Calculated properties

We ran B2GP-PLYP-D3(BJ)//ωB97X-D3(BJ) on gaseous Mo(C4H6)(CO)⁻ (doublet, anion of: (butadiene)(carbonyl)molybdenum) (remark: a ground state's spin is unsure) and found that its electronic energy of the quartet relative to the doublet is 0.53 eV.